Calculated properties

crystal & space group & system & functional & D(E) averaged from about 0.4 eV below to about 0.4 eV above E_F [states/eV per atom] \\
\hline
Si2CGe & R3m, #160 & neutral F at an interstitial site, periodic cell with 28 atoms & RPBE+D3 & 0.180 \\